FrKGaAgCl6 in F-43m, at the lattice parameters of FrKScAgCl6
functional: RS-DDH
onset of strong absorption (10 per μm): 5.102 eV
reflectance at 589 nm: 7.744 %
refractive index at 589 nm: 1.771
extinction coefficient at 589 nm: 0.000
refractive index at 193 nm: 1.809
extinction coefficient at 193 nm: 0.221

CdNb2O6 in C2/m, -2.4% biaxial strain in the (001) plane
functional: DFT-PBEsol
onset of strong absorption (10 per μm): 4.178 eV
reflectance at 589 nm: 15.70 %
refractive index at 589 nm: 2.313
extinction coefficient at 589 nm: 0.000
refractive index at 193 nm: 1.916
extinction coefficient at 193 nm: 1.371